[r²SCAN] non-crystalline In–Ga–Zn oxide with [In]:[Ga]:[Zn] = 1:4:1, Ga atom (bonded to 4 O; 3.33 Å from the defect) at an O vacancy holding one H (charge +1; as H on metal; the missing O was bonded to 1 In, 2 Ga and 1 Zn; nearest metals Ga at 1.8 Å, Zn at 2.1 Å, Ga at 2.3 Å, In at 2.4 Å and Ga at 3.5 Å) (remark: not checked against measurements; a learned potential made the glass; without the cell's charged background, about 0.2 eV higher per unit of positive charge; with the core hole its sign may differ): initial-state Ga 1s core-level binding energy shift relative to the Ga average in the defect-free film = -0.27 eV, initial-state gallium 1s core-electron binding energy minus that of the same atom without the defect = 0.07 eV
[RPBE on r2SCAN+rVV10 geometries] slab of hexagonal wurtzite AlN(0001) in contact on both sides with the (0001) surface of short-circuited ruthenium electrodes, 8 cation planes thick, hcp Ru strained to fit the film, abrupt single-domain model, with 1/3 N added for each outermost cation at its top interface, polarized toward the top interface (remark: not checked against measurements; includes any change in the interface's reconstruction): energy of the N-enriched interface relative to the stoichiometric one (N₂ reservoir at 0 K, no corrections) = -0.37 eV per N added